SrTi4V3O12 [C2/m] was studied in r2SCAN+U, by a search for non-collinear orders, where its net magnetic moment (non-collinear calculation) equals 0.36 μB per formula unit.